Computed values

We ran scalar-relativistic r2SCAN on the oxygen–mercury neutral-atom pair in isolation (for the lowest-energy unrestricted determinant found) and found that its spin-squared expectation value ⟨S²⟩ at 1.1 Å is 0.00, its spin-squared expectation value ⟨S²⟩ at 1.2 Å is 0.00, its spin-squared expectation value ⟨S²⟩ at 1.3 Å is 0.00, its spin-squared expectation value ⟨S²⟩ at 1.4 Å is 0.00, its spin-squared expectation value ⟨S²⟩ at 1.5 Å is 0.00 and its spin-squared expectation value ⟨S²⟩ at 1.6 Å is 0.00.

When Si:ZrO2, tetragonal P42/nmc, 6.25% cation-site substitution, dopants ordered into adjacent cation planes in turn perpendicular to the polar-phase b axis (relaxed lattice, Zr30Si2O64 simulation cell) is calculated with r2SCAN+rVV10 (remark: not checked against measurements), the average high-frequency dielectric constant ε∞ is 5.02.

When the reaction Ta-O + HF → Ta-F + H-O of one molecule with one Ta-O bond in Ta2O5 glass (one typical bond, r = 1.9 Å, θ(Ta–O–Ta) = 125°/140° to it, nearest neighbors of attacked Ta: 6 O, of leaving O: 3 Ta) is calculated with rev-vdW-DF2 on r2SCAN+rVV10 geometries (remark: the same calculation in r2SCAN+rVV10 missed its lab check on reaction energies; a learned potential made the glass; the search is unsure in glasses with a metal; the molecule splits at another bond first; the attacked bond doesn't fully break), the energy of reaction from the separated gas molecule and glass, negative when energetically favored is 0.54 eV.

We ran harmonic transition-state theory on RPBE//rev-vdW-DF2 on the reaction Hf(N(CH3)2)2(NH)* → Hf(N(CH3)2)2N* + H* on Hf/N-terminated HfN(100) (remark: the program warned about an electronic state) and found that its log10 of the rate constant of the forward reaction in s⁻¹ at 200 °C is -1.2, its log10 of the rate constant of the forward reaction in s⁻¹ at 300 °C is 1.2, its log10 of the rate constant of the forward reaction in s⁻¹ at 400 °C is 2.9 and its log10 of the backward rate constant in site⁻¹ s⁻¹ at 300 °C and unit coverages is -0.9.

We ran r2SCAN on an O atom (bonded to 2 In and 2 Zn; 2.90 Å from the defect) at an O vacancy (charge 0; the missing O was bonded to 2 In and 2 Zn; nearest metals In at 2.0 Å, Zn at 2.0 Å, Zn at 2.1 Å, In at 2.4 Å and Zn at 3.4 Å) in amorphous ternary oxide containing indium and zinc in a mole ratio of 1 to 2 (remark: such values missed their lab check; a learned potential made the glass; it may ionize in a larger cell) and found that its C_Q(¹⁷O) is 3.64 MHz and its EFG tensor asymmetry is 0.74.

When a free-standing (100) film of 6 cation layers cut from cubic (Fm-3m) HfO2 (bare, held to its symmetry) is calculated with r2SCAN+rVV10 (remark: not checked against measurements; keeps its phase only while its symmetry is held), the interlayer spacing between cation layers 1 and 2 (numbered from the surface, averaged over both faces) is 2.447 Å, the interlayer spacing between cation layers 2 and 3 (numbered from the surface, averaged over both faces) is 2.543 Å and the interlayer spacing between cation layers 3 and 4 (numbered from the surface, averaged over both faces) is 2.511 Å.

When the gas-phase ion-pair formation e⁻ + Si(NEt2)(OMe)3 → Si(OMe)3⁻ + NEt2⁺ (rearranged) + e⁻ is calculated with r2SCAN-D4//ωB97X-D3(BJ) (remark: not checked against measurements), the thermodynamic threshold (T = 0 K) is 7.99 eV.

When HfCp2Me2 adsorbed on bare Ru(0001) (coverage 0.99 per nm², intact) is calculated with r2SCAN+rVV10 (remark: at best metastable, as a reacted form is lower in r2SCAN+rVV10), the adsorbate charge state from Bader charge analysis (net charge, electron gain negative) is -0.21 e and the ΔΦ_ads is -1.34 eV.

We ran r2SCAN+rVV10 on a single Cu adatom at a close-packed step, with Bi in every second site of its edge, of Cu(100) (remark: the adatom is metastable, as it's lower once it enters or rearranges the surface; the added element's arrangement is assumed) and found that its E(step foot) − E(terrace) is -0.363 eV.

When one H2O molecule in a-SiO2 (normal density, bond-switching model) (TS geometry at one supercell's bottleneck, centred 2.47 Å from the nearest atom of the empty host, with a closest H–O contact of 1.75 Å) is calculated with r2SCAN+rVV10 (remark: the glass is a bond-switching model; a lower path may be missing), the harmonic vibrational frequency of the guest's 7th highest mode with the glass atoms frozen is 240 1/cm and the harmonic vibrational frequency of the guest's 8th highest mode with the glass atoms frozen is 120 1/cm.

We ran rev-vdW-DF2 on r2SCAN+rVV10 geometries on the reaction Hf-O + H2O → Hf-OH + H-O of one molecule with one Hf-O bond in HfAl2O5 glass (for cleavage of one typical Hf–O bond of length 2.08 Å, Hf center bound to 7 O, departing O bound to 1 Al and 3 Hf, angles at O of 100°, 100° and 115° to the bond) (remark: the same calculation in r2SCAN+rVV10 missed its lab check on reaction energies; a learned potential made the glass; other bonds change too; the search is unsure in glasses with a metal; the molecule falls apart with no barrier; the attacked bond doesn't fully break) and found that its energy of reaction from the separated gas molecule and glass, negative when energetically favored is 0.07 eV.

We ran PBEsol (partly with r2SCAN force constants) + T-matrix and Boltzmann transport on interstitial F in alpha-Al2O3 (R-3c) (charge -1, no free-carrier scattering, 1e20 defects/cm³, 300 K, relaxation-time approximation) (remark: the same calculation in r2SCAN missed its lab check on dopants that give free carriers; the defect's scattering is probably a little low) and found that its frequency below which phonons carry 50% of the heat is 4.2 THz and its phonon mean free path at 50% cumulative thermal conductivity is 57 nm.

We ran r2SCAN on P incorporated on the Si sublattice (PSi) in zircon-type hafnium orthosilicate (charge +1, D2d symmetry, local vibrational mode: the only one) (remark: may lie within the host's longitudinal optical band) and found that its fraction of the mode's kinetic energy localized on the defect's P atom is 0.29, its highest single-atom kinetic energy fraction of the mode among 4 O neighbors at 1.54 Å from the defect P atom is 0.11, its fractional contribution to the mode's kinetic energy from the 2nd largest contributor of 4 oxygen atoms 1.54 Å from the defect's phosphorus is 0.11, its fraction of the mode's kinetic energy on an O atom 1.54 Å from the defect's P (3rd largest fraction among 4 such atoms) is 0.11, its proportion of the mode's vibrational kinetic energy localized on one O neighbor 1.54 Å from the P of the defect (4th highest of 4 such neighbors) is 0.11 and its angle between the c axis and the displacement of the defect P atom is 0 deg.

When a native Zr interstitial (Zr_i) in monoclinic zirconium oxide (#14) (q = +1, S = 1/2, approximately C1 symmetry) is calculated with DD-PBE0 on HSE06 geometries, the total spin-up minus spin-down population of the O atoms is 0.25 electrons and the total spin-up minus spin-down population of the Zr atoms is 0.75 electrons.

When a freestanding 1.03 nm (110) film of intermetallic PtAl (#198) (atomic layers: 18, termination: Al on Al/Pt (both surfaces), as-cut outer layer spacing: 0.65 Å, temperature: 300 K, current direction: [1-10]) is calculated with PBEsol + non-self-consistent spin-orbit coupling on rescaled r2SCAN geometries (remark: not checked against measurements), the width-normalized ballistic conductance is 5.00 G₀/nm, the specific ballistic conductance Gb/A is 0.375 ×10¹⁵ S/m², the ratio of ballistic conductance per cross-sectional area to that of the bulk is 1.88 and the (σ/τ)/(σ/τ)_bulk at equal constant τ is 1.63.

When Al solute in dititanium nitride (#136) (element-rich limits at μi = μi(pure element) or where a vacancy formation energy reaches zero, other compounds neglected) is calculated with RPBE on r2SCAN geometries (remark: the same calculation in r2SCAN missed its lab check), the Q (V_Ti mechanism, equilibrium, Ti-rich, from the most stable site) is 5.43 eV and the Q (V_Ti mechanism, equilibrium, N-rich, from the most stable site) is 3.66 eV.

We ran transition-state theory on HSE06-D3(BJ)//r2SCAN+rVV10 on the etch step (*Si)2(*SiH)Si(NH2) + H2O(g) → (*Si)2Si(NH2)(OH) + *SiH2 (H2O breaking the Si-Si dimer bond) on Si(100)-(2×1), with one H on each dimer atom (1.18 nm² cell) (remark: r2SCAN+rVV10 missed its lab check on barriers) and found that its log10 of the reaction rate per free site in s⁻¹ from the gas phase at 1 Torr and 25 °C is -15.8, its log10 of the reaction rate per free site in s⁻¹ from the gas phase at 1 Torr and 250 °C is -8.2, its log10 of the reaction rate per free site in s⁻¹ from the gas phase at 1 Torr and 600 °C is -4.1, its log10 of the rate constant in s⁻¹ for passage from the adsorbed state through the TS at 25 °C is -9.9 and its log10 of the rate constant in s⁻¹ for passage from the adsorbed state through the TS at 250 °C is -0.5.

We ran r2SCAN + spin-orbit coupling on intermetallic TaPd2 (#71) (structure optimized with r2SCAN, axes chosen so that c > b > a) and found that its average carrier speed at the Fermi level is 5.90 ×10⁵ m/s.

We ran ωB97X-D3(BJ) on the gas-phase reaction Mo(cyclo[CH2CHCHCHCHCHCH])(CO)2 + Si(NH2)4 → MoH(cyclo[CH2CHCHCHCHCHCH])(NHSi(NH2)3)(CO)2 (second reactant: a molecular model of an amino group; surface modeled: silicon nitride) and found that its entropy of activation at 298 K with respect to the free reactants (singlet channel, 1 bar standard state) is -175.7 J/(mol K) and its zero-point energy of the singlet transition state relative to the separated reactants is -9.1 kJ/mol.

We ran r2SCAN-D4//ωB97X-D3(BJ) on gaseous AuMe (name: methylgold) (remark: not checked against measurements) and found that its vertical ionization energy is 9.54 eV, its adiabatic ionisation energy is 9.47 eV, its VEA is 0.59 eV, its adiabatic electron affinity (AEA) is 0.67 eV and its vertical electron detachment energy of the anion is 0.77 eV.

We ran LAK on r2SCAN geometries on an O atom (bonded to 1 In, 1 Ga and 2 Zn; 3.67 Å from the defect) at interstitial H (charge -1; as a hydroxyl; nearest metals Ga at 2.3 Å, Zn at 2.6 Å, Ga at 2.7 Å, Zn at 2.9 Å and Zn at 3.3 Å) in amorphous indium gallium zinc oxide with an atomic ratio of In:Ga:Zn = 1:3:2 (remark: such values missed their lab check; a learned potential made the glass; metals trap two of the electrons, and in HSE06 such forms are almost never as stable as charge +1) and found that its C_Q(¹⁷O) is -2.59 MHz.

When the γ-line for a rigid shift of 1/6[11-2] on the (111) plane of aluminium (#225) (stretched by 3% perpendicular to the plane, with the work term for that constant stress included) is calculated with PBEsol on r2SCAN geometries (remark: not checked against measurements), the unstable stacking-fault energy, relaxed only along the normal is 131 mJ/m² and the generalized stacking fault energy (GSFE) at the end of the slip path, relaxed only normal to the fault plane is 103 mJ/m².

We ran r2SCAN on r2SCAN+rVV10 geometries on an Y_Hf–V_O pair at the 180° domain wall lying in the (100) plane of the polar o-phase (Pca2₁) of Hf0.5Zr0.5O2 (tetragonal distortion pattern reversed, polar layers aligned, cation layers alternating along c, charge state +1, defect pair at (0, 0, 0) and (0.25, -0.25, -0.25) in the nonpolar parent cell, 3-fold coordinated O site, wall area 51 Å² per pair) (remark: not checked against measurements; the defect changes its form as the wall passes; a layer can be half reversed, so the wall's places are only nominal; a lower state, in which the wall leaves or distant rows reverse, isn't counted; the wall slides freely from some places; the wall is held partway through a step, so it depends on the defects' spacing; uncorrected for its images' field, which can attract the wall) and found that its trapping energy of the defect at the domain wall, positive if attractive is 0.959 eV.

We ran scalar-relativistic r2SCAN on the boron–argon neutral-atom pair in isolation (zero of energy at infinitely separated atoms, lowest electronic state obtained) (remark: not checked against measurements) and found that its E_int at R = 2.2 Å is 0.420 eV, its E_int at R = 2.4 Å is 0.211 eV, its E_int at R = 2.6 Å is 0.095 eV, its E_int at R = 2.8 Å is 0.034 eV and its E_int at R = 3 Å is 0.005 eV.

When polar orthorhombic (Pca21) HfO2 with Nd on 6.25% of the cation sites and compensating vacancies on 1.56% of the O sites ((001) film at +2% biaxial strain, one quasi-random Hf30Nd2O63 cell) is calculated with PBEsol (remark: not checked against measurements), the unit-cell dimension a is 5.359 Å, the unit-cell dimension along the b axis is 5.142 Å and the c is 5.021 Å.

When the reaction MoH2Cp2* → MoHCp2* + H* on Mo(321) is calculated with optB88-vdW//rev-vdW-DF2 (remark: the same calculation in rev-vdW-DF2 missed its lab check; the barrier may be too low, as DFT didn't follow the whole path; it probably has a faster way to split), the ETS − EIS, with the adsorbed reactant as initial state is 0.16 eV and the ETS relative to the gas-phase reactant is -4.15 eV.

When thermal ALD of PtSi on Si-terminated PtSi(011) (b < a < c setting) using sequential Pt(CH2CHCH2)2, Si2Cl6 and H2 pulses (doses: 10 Pa for 2 s then 100 Pa for 10 s then 100 Pa for 10 s, with 5 s purges) is calculated with a mean-field microkinetic model on rev-vdW-DF2 (worse than guessing on published processes) (remark: this model missed its lab check; growth from the precursor alone may be false; the model has no sink for the precursor's carbon, so any that stays limits growth; saturation is unsure, as dense layers rebuild the surface; self-limited growth, off the film's composition), the net number of Pt atoms deposited per unit area per cycle at 400 °C is 3.6 atoms/nm² and the net number of Si atoms deposited per unit area per cycle at 400 °C is 0.086 atoms/nm².

We ran B2GP-PLYP-D3(BJ)//ωB97X-D3(BJ) on the gas-phase dissociative electron attachment e⁻ + InMe(OH)2 → InMe(OH) + OH⁻ (remark: not checked against measurements) and found that its thermodynamic threshold (T = 0 K) is 1.97 eV.

When the gas-phase dissociative ionization e⁻ + RuMe(CO)2 → RuMe(CO)⁺ + CO + 2 e⁻ is calculated with r2SCAN-D4//ωB97X-D3(BJ) (remark: not checked against measurements), the thermodynamic threshold (T = 0 K) is 9.50 eV.

When gaseous Ni(OH)(Me-amd) (name: (N,N'-dimethylacetamidinato)(hydroxo)nickel) is calculated with B2GP-PLYP-D3(BJ)//ωB97X-D3(BJ) (remark: not checked against measurements; the double hybrid and the other functionals disagree; spin-contaminated; an electronic state is unsure), the VEA is -0.35 eV, the adiabatic electron affinity (AEA) is 0.11 eV and the vertical electron detachment energy of the anion is 0.39 eV.

When one Mn atom on a free-standing trigonal-prismatic (1H) MoSe2 monolayer missing one Se atom from its upper face (at the saddle point for penetration through the sheet) is calculated with r2SCAN+rVV10, the out-of-plane position relative to the sheet center plane is -0.31 Å, the Bader charge on the Mn atom is 0.54 e, the Hirshfeld magnetic moment of Mn is 2.13 μ_B, the net magnetic moment (spin) is 1 μ_B, the r_min(Mn–Mo) is 2.32 Å and the r_min(Mn–Se) is 2.38 Å.

When Mo(CO)5(N2)⁻(g, loosely bound complex) → Mo(CO)4(N2)⁻(g) + CO(g) is calculated with ωB97M-V//ωB97X-D3(BJ) (remark: not checked against measurements), the E_diss at 0 K is 1.01 eV.